Calculated properties

1. MgCa₂BaSi₂O₈ [#147]: DFT-r2SCAN VB1–VB2 splitting 0.00 eV